- TiMnTe4 (No. 164), at 1.5 GPa: r²SCAN+rVV10 density of states within about 0.2 eV of the Fermi level 0.498 states/eV per atom, spin polarisation near the Fermi level 49.40 %, largest spin moment on one atom 3.563 μB
- ordered AlP0.25As0.75 (No. 160), (0001) plane strained biaxially by +1%: r²SCAN energy relative to the unstrained cell 2.454 meV/atom, mean in-plane stress, positive in tension 1.750 GPa
- ordered Sn0.375Si0.625 (No. 215): r²SCAN energy of formation 0.15 eV per atom
- cinnabar CdTe, (10-10) plane strained biaxially by +1.2%: HSE06 computed smallest direct gap 1.075 eV [measured: unstrained CdTe (zinc blende, F-43m): band gap 1.5 eV]